DFT results

Task: estimate the HSE06@PBE result for a (100)-oriented Cd6S5Te surface (C2, No. 5) (t_film = 18.9 Å).
Answer: computed smallest direct gap 1.899 eV